Computed values

Compound	Symmetry	Functional	Computed band gap [eV]
SrP5	P21/m	DFT (r2SCAN)	0.00